compound & space group & system & method & remark & result \\
\hline
In3GaTe2Se2 & P3m1 & - & HSE06@PBE & doubtful: a single step from semilocal orbitals may not be sound here & calculated band gap 0.3 eV \\
B1 In1 N2 & P3m1, trigonal & - & PBEsol & - & mean electron mass 0.17 electron masses \\
SnZnTe2 & - & sheet & HSEsol & - & calculated band gap 1.5 eV \\
ordered Hf$_{0.5}$Ti$_{0.5}$O$_2$ & I-4m2, tetragonal & 1 + 1 superlattice & PET-OMat-S (machine-learned potential) & - & volume 13 Å³ per atom \\